DFT results

Calculations on FeTiSbO₆ in R3, rhombohedral with r2SCAN+U yield a mean atomic volume of 11.5 A^3/atom.

Calculations on YRhB₄ in Cmmm, orthorhombic with r2SCAN yield a mean atomic volume of 10.2 A^3/atom.

Calculations on Sb2O3 in P42/m with PBE yield a net magnetization of 0.00 Bohr magnetons per atom.

With r2SCAN+rVV10, we obtain for ZrSeS in P21/m a net magnetization of 0.00 Bohr magnetons per atom.

Calculations on Rb₂Na₄O₃ in P-3m1, trigonal with r2SCAN+rVV10 yield a calculated VBM–CBM gap of 1.57 eV.

With r2SCAN, we obtain for Ni₃PtGa₄ in R3, rhombohedral a mean atomic volume of 13.0 A^3/atom.

Calculations on C15 HfCo₂ in Fd-3m, cubic (double counting: fixed, kelvin: 600) with PBEsol+DMFT at 600 K with a fixed double counting, paramagnetic yield a DMFT gap in the paramagnetic phase of 0.0 eV, a mass enhancement m*/m from DFT+DMFT of 1.4, a DMFT-calculated electronic heat capacity coefficient per f.u. of 16.2 mJ/(mol K²), a maximum single-axis long-lived local moment of the paramagnetic phase from DMFT of 0.3 Bohr magnetons and a largest unscreened (instantaneous) local moment along one axis within DMFT of 1.49 Bohr magnetons.

Calculations on HfNbSnB in P-3m1, trigonal with PBE yield a net magnetization of 0.00 Bohr magnetons per atom.

With r2SCAN+rVV10, we obtain for Na₂PbO(OH)₂ in P4/nmm, tetragonal a formation enthalpy of -1.38 eV atom⁻¹.

With r2SCAN+rVV10 fit to orders, we obtain for rutile MnF₂ a spin-wave bandwidth from exchange constants fitted to magnetic orderings of 14 meV, a Curie–Weiss temperature Θ_CW from exchange parameters fitted to magnetic orderings of -138 K and a magnon velocity from energy mapping of 5.0 km s⁻¹. Measurements on MnF2 (P42/mnm) find a Curie-Weiss temperature of -80 K (approximate, magnetic susceptibility).

Calculations on Rb₄OI₂ in I4/mmm, tetragonal with r2SCAN+rVV10 yield a formation enthalpy of -1.50 eV atom⁻¹.

Calculations on LiCoPO₄ in Imma, orthorhombic with r2SCAN+U yield a D_calc of 4.21 g/cc and an energy above the lowest-energy combination of other phases of 66 meV per atom.